Calculated properties

| Compound | Symmetry | System | Functional | Remark | Result |
|---|---|---|---|---|---|
| MnTeMoO₆ | #18 | isolated sheet, 2 ML | HSE06 hybrid DFT | not the ground state | total magnetic moment per atom 0.56 μB/atom |
| La₂NiRuO₆ | #14 | (010)-oriented surface, d_slab = 11.3 Å | HSE06 hybrid DFT | - | largest on-site spin moment 1.731 μB |